DFT results

## amorphous HfO2 with 6.7 OH per nm², after adsorbing 0.8 HCl per nm², 1.20 nm² cell
rev-vdW-DF2//r²SCAN+rVV10 results
remark: a rebuilt layer, which a real surface needn't reach; one patch of a glass that a learned potential made
shift of the vacuum level from the unmodified surface (against the potential deep in the slab): 0.30 eV